First-principles data

CaAg6Al4 in P-6m2 | r2SCAN | density of electronic states at εF: 0.35 per eV per atom
Cu3SF2 in Imm2 | r2SCAN | density of electronic states at εF: 0.32 per eV per atom
Sc2Fe3Ga4 in Fmmm | r2SCAN | density of electronic states at εF: 0.53 per eV per atom
SrRh3 in R-3m | r2SCAN | density of electronic states at εF: 1.01 per eV per atom
In3Sb in Pmmm | r²SCAN+rVV10 | density of electronic states at εF: 0.38 per eV per atom
Mg4Pt2AlSi in P-6m2 | r2SCAN | density of electronic states at εF: 0.15 per eV per atom
YNiO3 in P63cm | r²SCAN+U | density of electronic states at εF: 0.042 per eV per atom
Hf3TaGa2 in Fmm2 | r2SCAN | density of electronic states at εF: 0.63 per eV per atom
Sr2NiSbN in P4/mmm | r2SCAN | density of electronic states at εF: 0.32 per eV per atom
TiIrAl in P-62m | r2SCAN | density of electronic states at εF: 0.18 per eV per atom
CaZrAl4 in F-43m | r2SCAN | density of electronic states at εF: 0.68 per eV per atom
AgMnCr4S8 in F-43m | r2SCAN | density of electronic states at εF: 0.34 per eV per atom